At the RPBE on rescaled r2SCAN geometries level, the Cl-F pair (Cl on Cu's site and F on Cu's site) in Cu (space group Fm-3m) (108-site supercell, 2.83 Å apart, on lattice sites 3.57 Å apart, sharing 4 host neighbours) (remark: the same calculation in r2SCAN missed its lab check on indium's pairs in Cu and Ag) shows a pair binding energy (positive when binding is favorable) of 0.339 eV.
According to HSE06 on r2SCAN geometries, an O atom (bonded to 4 In at 2.12 to 2.34 Å) in indium gallium oxide (amorphous, 3 In per 1 Ga) (undefected host, quenched structure no. 1) (remark: such values missed their lab check; a learned potential made the glass) has a ¹⁷O C_Q of 2.13 MHz.
At the transition-state theory on r2SCAN+rVV10 level, the reaction Ru(dmbd)(CO)3 → Ru(dmbd)(CO)2* + CO* (Ru(dmbd)(CO)3 = tricarbonyl(2,3-dimethylbutadiene)ruthenium) on bare (110) face of tungsten (surface cell area 1.13 nm², p = 10 Pa) (remark: this method missed its lab check on sticking probabilities) shows a log10 of the prefactor of the reaction from the adsorbed state in s⁻¹ at 250 °C of 13.0 and a log10 of the first-order rate constant for reaction of the adsorbed species, in s⁻¹, at 250 °C of 9.7.
At the PBEsol + Boltzmann transport with a constant mean free path level, hexagonal LaPdSb (space group P63/mmc) (r2SCAN-relaxed structure) (remark: not checked against measurements; without dispersion, so weakly bound layers or chains may lie too far apart) shows a transverse Lorentz-force magnetoresistance Δρ/ρ (mean over three axes, B × MFP = 100 T nm) of 2.5 %, a transverse Lorentz-force magnetoresistance Δρ/ρ (mean over three axes, B × MFP = 1000 T nm) of 93 %, a longitudinal orbital MR (three-axis average, field × mean free path = 100 T nm) of 0.49 % and a longitudinal orbital MR (three-axis average, field × mean free path = 1000 T nm) of 6.6 %.
At the r2SCAN level, Cl on O's site next to F on O's site in monoclinic ZrO2 (space group P21/c) (in its lowest form at each charge) (remark: not checked against measurements) shows a (+/0) level relative to the valence band maximum of 4.05 eV, a ∂(ε(+1/0) − E_VBM)/∂P of 13 meV/GPa and a pressure coefficient of the energy separation from the (+1/0) level up to the CBM of -12 meV/GPa.
At the r2SCAN+rVV10 level, SOCl2 on a free-standing MoS2 monolayer (0.72 intact molecules per nm²) (remark: not checked against measurements) shows an electronic adsorption energy ΔE_ads, exothermic negative of -0.36 eV.
According to transition-state theory on r2SCAN+rVV10, one Ar atom in FSG (SiOF) with 7 at.% F (modeled as Si36F8O68) (at the bottleneck of one simulation cell, within a ring of 11 Si and 11 O, centered 2.1 Å from the nearest atom of the unperturbed glass, shortest contact Ar···O 2.78 Å) (remark: not checked against measurements; the glass is a bond-switching model; uncertain by an order of magnitude or more; a real film may be far more permeable) has a common logarithm of that cell's permeation coefficient in mol/(m s Pa) for a dilute gas at 200 °C of -21.0, a common logarithm of that cell's permeation coefficient in mol/(m s Pa) for a dilute gas at 400 °C of -18.9 and a common logarithm of that cell's permeation coefficient in mol/(m s Pa) for a dilute gas at 900 °C of -16.7.
According to HSE06, polar Pca2₁ HfO2 with cation-site fractions of 12.5% Sc and 12.5% Nb (zero pressure, one Hf24Sc4Nb4O64 SQS) (remark: not checked against measurements) has an isotropic aggregate bulk modulus, (K_V + K_R)/2 of 194 GPa and a Hill shear modulus, G_H of 110 GPa.
According to HSE06, a missing nitrogen atom (v(N)) in beta-Si3N4 (at the N site with 3 Si neighbors (average distance 1.74 Å), spin moment 1 μB in the -2 charge state and 0 μB in the -3 charge state) (remark: such values missed their lab check) has a relaxation energy in charge state -2, from the equilibrium geometry of charge state -3 of 1.04 eV, a HR factor, q = -2, starting at the q = -3 geometry of 19, an effective mode energy in charge state -2, one-dimensional -2/-3 configuration coordinate of 48 meV, a relaxation energy in charge state -3, from the equilibrium geometry of charge state -2 of 0.91 eV, a HR factor, q = -3, starting at the q = -2 geometry of 16 and an effective mode energy in charge state -3, one-dimensional -2/-3 configuration coordinate of 50 meV.
According to PBE0-D3(BJ)/SMD//B3LYP-D4 with no outer waters and a literature proton hydration energy, H⁺ dissociation from C5H12NO2S⁺ (the conjugate acid of C5H11NO2S) in aqueous medium (ligand, in any protonation state: L-methioninate) (remark: the same calculation in ωB97M-V/SMD missed its lab check; the method's mean absolute error on like measurements is 3.8 log units) has a pKa value at 25 °C of 3.2.
According to rev-vdW-DF2, Zn(C2H5)2 adsorbed on the Mo(110) surface precovered with 14.3 × 10^14 Zn atoms/cm² (periodic surface cell of 1.12 square nanometres) (remark: this method missed its lab check on clean surfaces; an adsorbed state may be short-lived; it may split as it lands) has an adsorption energy relative to that on the clean surface (positive = destabilized) of 1.05 eV.
According to r2SCAN+rVV10//rev-vdW-DF2, orthorhombic Ni2Si(012) surface (space group Pnma) (outer planes as cut: Si/Si/Ni/Ni at depths of 0.0/0.1/0.4/0.5 Å, axes: 5.0 × 3.7 × 7.0 Å) (remark: not checked against measurements) has a vacuum work function of 5.07 eV. When Ni2Si (Pnma) is measured, the work function is 4.94 eV.
At the ωB97M-V//ωB97X-D3(BJ) level, gas-phase fragmentation of the CH2SH⁻ anion to H2CS⁻ and atomic hydrogen (parent molecule: sulfanylmethyl radical) (remark: not checked against measurements) shows a dissociation energy D_0 of 1.90 eV.
At the r2SCAN+rVV10 level, the reaction Zr-O + H2O → Zr-OH + H-O of one molecule with one Zr-O bond in a-ZrSiO4 (at one typical 1.99 Å bond of the attacked ZrO8 unit, leaving O attached to 1 Si and 1 Zr, its other bond at 160° to this one) (remark: a learned potential made the glass; other bonds change too; the attacked bond doesn't fully break) shows a ΔZPE of reaction (vs. free molecule + bare glass) of 0.10 eV.
According to RPBE-D3//r2SCAN+rVV10, HfCl4 adsorbed on hydroxylated wurtzite ZnO(10-10), with 3.0 terminal OH, 3.0 bridging OH and 3.0 H2O per nm² (coverage 0.75 per nm², intact) (remark: not checked against measurements; a bond of the surface opens) has an electronic adsorption energy ΔE_ads, exothermic negative of -1.70 eV.
At the transition-state theory on PBE0-D3(BJ) level, the gas-phase reaction AlH2(NHtBu) → AlH2(NH2) + Me2C=CH2 (remark: not checked against measurements) shows a log10 of the first-order rate coefficient at the high-pressure limit, in s⁻¹, at 200 °C of -19.7, a log10 of the first-order rate coefficient at the high-pressure limit, in s⁻¹, at 300 °C of -13.9 and a log10 of the first-order rate coefficient at the high-pressure limit, in s⁻¹, at 400 °C of -9.8.
At the r2SCAN with half a core hole level, an O atom (neighbours Zn at 2.02 Å (which has 4 O), Zn at 2.04 Å (4 O), In at 2.18 Å (5 O), In at 2.21 Å (6 O)) in amorphous In-Ga-Zn-O (In:Ga:Zn = 5:1:3) (quenched structure 3, no defects, broadening of 1 eV, energy axis shifted so the ZnO peak matches experiment) (remark: not checked against measurements; a learned potential made the glass) shows an absolute height of the 1st of 4 peaks in the oxygen K-edge absorption spectrum of 0.90 Mb, a σ_abs at O K-edge peak 2 of 4 of 0.92 Mb, an O K-edge XANES peak cross-section (peak 3 of 4) of 0.78 Mb and an O K-edge XAS peak cross-section (peak 4 of 4) of 0.58 Mb.
According to r2SCAN+rVV10, H2 adsorbed on a full inhibitor layer of 1,2,4-triazole (bound by triazole + OH* → C2H2N3* + H2O; 2.7 per nm²) on a-Al2O3 (7.2 OH/nm²) (1.11 nm² periodic slab model) (remark: one patch of a glass that a learned potential made; the slab has a lower form) has a shortest distance from the molecule's H to the surface's N of 2.43 Å and a Bader charge of the adsorbate of -0.01 e.
At the PBEsol on rescaled r2SCAN geometries level, H bound to the C vacancy in cubic TaC (space group Fm-3m) (H in 6-fold Ta coordination) (remark: not checked against measurements) shows an interstitial H–vacancy binding energy without zero-point correction (positive = attractive) of 2.14 eV and a zero-point-corrected vacancy binding energy E_bind of interstitial H (ZPE from r2SCAN, positive when binding is favorable) of 2.32 eV.
According to HSE06 on r2SCAN geometries, an In atom (bonded to 5 O; to 6 O without the defect; 2.76 Å from the defect) at interstitial H (charge +1; as a hydroxyl; nearest metals Zn at 2.5 Å, In at 2.7 Å, Zn at 2.7 Å, In at 2.8 Å and Zn at 2.8 Å) in amorphous In-Ga-Zn-O (In:Ga:Zn = 3:1:1) (remark: such values missed their lab check, which had only other elements; a learned potential made the glass) has a C_Q(¹¹⁵In) of -165 MHz.
At the r2SCAN ΔSCF on r2SCAN+rVV10 geometries level, a surface Si atom (bonded to 3 O, and to O of the adsorbate; 1.3 Å below the adsorbate-free surface's top heavy atom) beside reacted CO2 (inserted into a surface Si-O bond) on dried amorphous SiO2, with strained, exposed Si and 1.4 free OH per nm² (coverage 0.69 per nm²) (remark: its lab check passed, but had no case like this; one small patch, and a learned potential made the glass; the surface is metastable, as it has a lower form; other products may be lower) shows a Si 2p3/2 binding energy (referenced to the vacuum level of the adsorbate-free surface, calibrated to one measured line) of 108.73 eV, a Si 2p3/2 relative binding energy (substrate line set to zero) of -0.08 eV, an initial-state Si 2p3/2 chemical shift referenced to the substrate signal of -0.32 eV and a final-state component of the Si 2p3/2 CLS (referenced to the substrate line) of 0.24 eV.
At the r2SCAN level, B substituting for Si at the metastable form of the coincidence interface of C54 TiSi2(001) with N-terminated wurtzite AlN(000-1) (substituting for Si 3.6 Å from the interface plane, one solute atom per 0.79 nm², matched at 4:9 surface cells, rotated by 0.1°, AlN strained by 2.5% and 1.9%, with a the shortest axis and c the longest) (remark: not checked against measurements; an idealized interface, with no sites tried inside the AlN; the clean interface may be only metastable; the solute relaxes over 1 Å off that site) shows a bulk-to-segregation-site energy difference for the solute, substitutional in bulk TiSi2 as reference (negative = exothermic segregation) of -0.77 eV.
According to r2SCAN, an O atom (bonded to 3 In and 1 Ga; 3.75 Å from the defect) at an O vacancy (charge +2; the missing O was bonded to 2 In, 1 Ga and 1 Zn; nearest metals Ga at 2.2 Å, Zn at 2.4 Å, In at 2.4 Å, In at 3.0 Å and Zn at 3.4 Å) in amorphous InGaZnO4 (remark: such values missed their lab check; a learned potential made the glass) has a ¹⁷O C_Q of -2.65 MHz and an asymmetry parameter η of the electric field gradient tensor of 0.70.
According to LAK on r2SCAN geometries, a Zn atom (neighbours O at 1.90, 1.96 and 1.99 Å; nearest metal Zn at 2.64 Å; 1.96 Å from the defect) at an O vacancy (charge +1; the missing O was bonded to 4 Zn; nearest metals Zn at 1.9 Å, Zn at 2.0 Å, Zn at 2.8 Å, Zn at 2.9 Å and Zn at 3.2 Å) in amorphous In-Ga-Zn-O (In:Ga:Zn = 1:3:6) (remark: not checked against measurements; a learned potential made the glass; the isotropic part lacks core polarization; this form is never the stable one in HSE06) has an isotropic value of the ⁶⁷Zn hyperfine A tensor of 235 MHz, a principal ⁶⁷Zn HFCC (smallest in magnitude) of 224 MHz, a ⁶⁷Zn HFC tensor principal value of intermediate magnitude of 228 MHz and a ⁶⁷Zn hyperfine tensor eigenvalue of greatest magnitude of 254 MHz.